First-principles data

According to rev-vdW-DF2//r2SCAN+rVV10, the reaction AsH3(g) + Cl* → AsH2* + HCl(g) (exchange with a surface group; the molecule's H atom bonds to the surface group's Cl atom, and the rest of the molecule stays on the surface) at a surface Ga atom on otherwise clean 2×2-reconstructed GaAs(111)A (neighbouring As atom carrying H, lateral cell area 1.66 nm²) (remark: not checked against measurements) has an activation energy with respect to the adsorbed reactant of 1.16 eV, a transition-state energy relative to the separated reactants of 0.72 eV, an E_a,rev (from adsorbed products) of 0.18 eV and a maximum uphill energy along the full pathway through desorption, from any state to any later one of 1.35 eV.

According to r2SCAN+rVV10, a free-standing (111) film of 6 cation layers cut from monoclinic (P21/c) ZrO2 (bare, doped with 2 La for Zr and 1 O vacancy per 49 Å² cell, dopants in the second cation layer) (remark: not checked against measurements; the k-mesh can miss a band edge) has an ionisation energy at the face closer to the dopants of 6.46 eV, an ionisation energy of the far face of 7.11 eV, an EA (surface nearest the dopants) of 2.45 eV, an electron affinity χ on the far side of the film of 3.10 eV and a calculated band gap (counting any surface states) of 4.0 eV.

According to optB88-vdW//rev-vdW-DF2, HCl adsorbed on Ni-terminated δ-Ni2Si(100) (axes b < a < c) precovered with 2.9 PF3 per nm² (1.05 nm² of surface per periodic cell) (remark: the same calculation in rev-vdW-DF2 missed its lab check on clean surfaces) has an adsorbate binding energy (negative = attractive) of -0.54 eV.

At the RPBE+D4 level, diffusion of the interstitial H along the coincidence interface of tetragonal MoSi2(110) with two sheets of graphene (matched at 4:13 surface cells, rotated by 13.9°, graphene strained by 2.1% and 1.8%) (remark: the same calculation in r2SCAN missed its lab check; an idealized interface) shows a migration barrier E_m, [-111] direction of 0.64 eV, an in-plane diffusion barrier normal to [-111] of 0.64 eV, a lowest activation energy for migration along the boundary minus that in the bulk of 0.17 eV and a migration barrier in the easiest direction minus the bulk's, plus the segregation energy of -0.87 eV.

At the rev-vdW-DF2 level, the band of the antisymmetric deformation of GeH3 bonded to Ge (4 modes per cell) at the reacting site after the step Ge2H6(g) → GeH3* + GeH3* (at two bonded surface atoms (bare Ge and bare Ge)) on Si(110) with adsorbed H covering the rest of the surface (cell covering 1.3 square nanometres) (remark: the product may have lower forms) shows an ω_harm (intensity-weighted mean) of 841 1/cm.

According to DFT-PBEsol, the band of the Si-O stretch of OH bonded to Hf and Si (one mode per cell) at the reacting site after the step O-HfBr3* + NH3 → O-HfBr2(NH2)* + HBr (earlier: HfBr4 binds at O-H and loses Br as HBr) on (101) surface of α-cristobalite SiO2 with 4.9 Q³ silanols/nm² (cell covering 1.6 square nanometres) (remark: not checked against measurements; another conformer than in r2SCAN+rVV10; the product may have lower forms; rough, from few k-points) has an integrated IR absorption intensity per cell, summed over both in-plane polarisations of 200 km/mol.

According to DFT (LDA), wurtzite ZnS doped with 4.17% Cd on the cation sites (no applied stress, one SQS realization with cell contents Zn46Cd2S48, uniformly poled (one domain)) (remark: not checked against measurements) has a stress-form piezoelectric constant (e33) of 0.21 C/m2, a stress-form piezoelectric constant (e31) of -0.17 C/m2, a stress-form piezoelectric constant (e15) of -0.11 C/m2 and an e31,f piezoelectric coefficient of a substrate-clamped film of -0.24 C/m2.

At the ωB97M-V/SMD//B3LYP-D4 level, aqueous-phase silicon–nitrogen bond hydrolysis assisted by H3PO4 in silicon nitride modeled as the Si(NH2)2F-NHSiH3 cluster (3 additional explicit water molecules, 1 M etchant, associative mechanism) (remark: this method missed its lab check; probably overstates the barrier, as another protonated group would leave first; another of the molecules may react from a side branch more easily; ωB97M-V's Si-N barriers are far below those from measured etch rates) shows a gas-phase electronic component of the free-energy barrier at 25 °C of 103.7 kJ/mol, a ΔΔG‡_solv (continuum model, 25 °C) of -48.6 kJ/mol, a zero-point vibrational energy (ZPVE) contribution to the Gibbs energy of activation at 25 °C of 2.0 kJ/mol, a thermal enthalpy component of the free energy barrier at 25 °C of -0.6 kJ/mol and an entropy term (-TΔS) of the free energy barrier at 25 °C of 1.5 kJ/mol.

According to transition-state theory with Eckart tunneling on ωB97M-V//ωB97X-D3(BJ), the gas-phase ligand exchange MoO2I2 + SiCl4 → MoO2ClI + SiCl3I (remark: not checked against measurements) has a high-pressure-limit log₁₀(reaction efficiency per collision) at 100 °C of -24.0, a high-pressure-limit log₁₀(reaction efficiency per collision) at 200 °C of -20.1, a high-pressure-limit log₁₀(reaction efficiency per collision) at 300 °C of -17.6 and a high-pressure-limit log₁₀(reaction efficiency per collision) at 400 °C of -15.8.

According to ωB97M-V/C-PCM//B3LYP-D4, the aqueous oxidation of the In-P bond of In(OH)2(H2O)-PH2 (a cluster model of InP) by H2O2 (4 further explicit waters, etchant at 1 mol/L, multistep oxidation) (remark: this method missed its lab check; probably too high, as this functional overestimates saddles with a long O-O bond; includes the metal's uptake of water; the metal may hold too few waters) has a TS1 free energy relative to the separate reactants at 25 °C (P-O forms, O-O breaks, 2 H transfers) of 90.5 kJ/mol.

According to hybrid DFT (HSE06), the F_O-La_Hf associate in ferroelectric orthorhombic hafnium oxide (charge +1, spin 1/2, on the O site with 3 Hf at a mean 2.10 Å, about C1 symmetry, nucleus: F with 2 Hf at 2.11 to 2.18 Å and 1 La at 2.46 Å, part of the defect, 3.41 Å from the atom with the most spin) (remark: a lower, rearranged state exists; the electron may be partly the host's own; in a test radical the isotropic part was over 25% off the all-electron value) has an isotropic ¹⁹F hyperfine coupling constant of 0.37 MHz and an anisotropic hf coupling A_aniso of ¹⁹F (A∥ = A_iso + 2A_aniso) of 1.33 MHz.

According to r2SCAN with half a core hole, the O atom (of those within 4 Å) whose 1s level changes most at an O vacancy (charge +2) in amorphous In-Ga oxide (In:Ga = 2:1) (remark: such values missed their lab check; a learned potential made the glass; some sites aren't minima in HSE06; some sites include a lasting rearrangement of the glass) has an avg. O K-edge XAS ΔE_onset (35 sites, ref. same atom without defect) of -0.12 eV, a minimum signed shift among 35 sites of the O K-edge NEXAFS onset from that of the same atom in the defect-free cell of -1.15 eV, a defect-induced shift of the O K-edge XAS onset for the same atom (highest of 35 sites) of 1.11 eV, a 1σ scatter of the energy shift of the O K-edge XAS onset over 35 sites of 0.47 eV, a shift in the O K-edge absorption threshold from that of the same atom with no defect, average of the 11 sites with bonds to 2 indium and 1 gallium atoms of -0.27 eV and a shift in the O K-edge absorption threshold from that of the same atom with no defect, average of the 7 sites with bonds to 2 indium and 2 gallium atoms of -0.07 eV.

At the RPBE//rev-vdW-DF2 level, the reaction H2O* → OH* + H* on Mo(110) precovered with 1.1 PhMe per nm² (1.75 nm² cell) (remark: the clean surface's cell may differ in width) shows an E_TS(covered) − E_TS(clean), both relative to the gas phase of 0.11 eV.

According to DD-r2SCAN, N on O's site next to a vacancy of O in alpha-Al2O3 [R-3c] (net spin 0 μB at charge +3 and 1 μB at charge +2, in a metastable form at charge +2) (remark: it has rearranged away from the named sites) has a configuration-coordinate difference ΔQ between the q = +3 and q = +2 equilibrium geometries of 6.16 amu^½ Å and a largest atomic displacement between the +3 and +2 charge states of 1.36 Å.

At the optB86b-vdW on r2SCAN geometries level, Bi substituting for Al in Ru2Al3 [I4/mmm, no. 139] (energetically preferred site among the inequivalent ones) (remark: not checked against measurements) shows a dissolution energy of Bi with elemental bulk Bi and Al as reference states of 2.85 eV.

At the optB88-vdW//rev-vdW-DF2 level, Cp adsorbed on Si-terminated MnP-type RhSi(011) (axes b < a < c) precovered with 12.6 Si per nm² (1.58 nm² of surface per periodic cell) (remark: the same calculation in rev-vdW-DF2 missed its lab check on clean surfaces; the search may have missed a lower arrangement of the layer) shows a formation energy w.r.t. CH4(g) + H2(g) of 5.06 eV and a ΔΔE_ads vs. clean surface (positive = weaker binding) of 0.10 eV.

At the LAK on r2SCAN geometries level, a Zn atom (bonded to 4 O; to 5 O without the defect; 3.87 Å from the defect) at interstitial H (charge -1; as a hydroxyl; nearest metals Ga at 2.2 Å, Ga at 2.2 Å, Zn at 2.4 Å, Ga at 2.9 Å and Ga at 3.1 Å) in amorphous gallium zinc oxide with an atomic Ga:Zn ratio of 2:1 (remark: such values missed their lab check; a learned potential made the glass; metals trap two of the electrons) shows a ⁶⁷Zn quadrupolar coupling constant C_Q of 17.6 MHz.

According to r2SCAN+rVV10, the etch step (*Ge)2GeBr2 + Br(g) → (*Ge)GeBr3 + *Ge• (Br• breaking the Ge-Ge back bond; once the site has reacted with 1 HBr) on germanium (100)-(2×1) with a single hydrogen on each dimer atom (simulation cell with a 1.28 nm² cross-section parallel to the surface) (remark: not checked against measurements; its electronic state is in doubt; the radical is already chemically bound; without the halogen atom's spin-orbit coupling) has an energy of adsorption before the reaction step (negative if bound) of -1.15 eV.

At the RPBE//rev-vdW-DF2 level, CHNH adsorbed on Al/Ru-terminated RuAl(110) (remark: the same calculation in rev-vdW-DF2 missed its lab check) shows a formation energy relative to CH4(g), NH3(g) and H2(g) of 1.44 eV.

At the r2SCAN-D4/SMD//B3LYP-D4 with 12 explicit outer waters level, the aqueous equilibrium [Co(CH2N5)(H2O)5]²⁺ + CH2N5⁻ ⇌ [Co(CH2N5)(CH3N5)(OH)(H2O)3]⁺ + H2O (ligand, in any protonation state: 5-aminotetrazolate) (remark: the same calculation in ωB97M-V/SMD missed its lab check; the method's mean absolute error on like measurements is 2.9 log units; a ligand is largely a radical, so the oxidation state is only formal) shows a log10 of the complex formation constant at 25 °C of 16.0.

At the PBEsol on HSE06 geometries level, the P_C-Ti_Si associate in 4H-silicon carbide [P63mc, no. 186] (4H polytype, charge 0, spin 1/2, on the quasi-cubic site of C and the quasi-cubic site of Si, about Cs symmetry, nucleus: Si with 4 C at 1.83 to 1.90 Å, 3.23 Å from the atom with the most spin, mean of 2 alike) (remark: not fully relaxed) shows a Voronoi atomic spin population ρ of 0.008 electrons.

At the DFT (r2SCAN) level, a Zn atom (bonded to 4 O; 2.52 Å from the defect) at interstitial H (charge +1; as a hydroxyl; nearest metals Zn at 2.4 Å, Zn at 2.5 Å, In at 2.6 Å, In at 2.9 Å and Zn at 2.9 Å) in amorphous indium zinc oxide with an atomic In:Zn ratio of 1:3 (remark: such values missed their lab check; a learned potential made the glass; includes a lasting rearrangement of the glass) shows a ⁶⁷Zn quadrupolar coupling constant C_Q of -20.4 MHz and a η (EFG) of 0.87.

According to DFT (r2SCAN), the N_O-V_O associate in B4 zinc oxide (charge +1, Cs symmetry, atom: the defect's N, with 4 Zn as neighbours) has an on-site IFC along the stiffest principal axis (rest of the lattice fixed) of 22.9 eV/Å², an on-site force constant along the intermediate principal axis (all other atoms fixed) of 16.4 eV/Å² and an on-site force constant along the softest direction (all other atoms fixed) of 15.0 eV/Å².

At the r2SCAN+rVV10 level, a gain peak (mostly the C-H stretch of CH3 bonded to N; the highest in wavenumber of 3 such) in the infrared difference spectrum (after less before, reacting groups only, field normal to the surface, 20 cm-1 line width) of the step O-H* + Hf(NMe2)4 → O-Hf(NMe2)3* + HNMe2 on MgO(111) covered with bridging OH at 13.1 per square nanometre (cell covering 0.9 square nanometres) (remark: not checked against measurements; the product may have lower forms) shows an integrated absorption intensity A gained per cell, as for one IR line of equal height of 9.4 km/mol.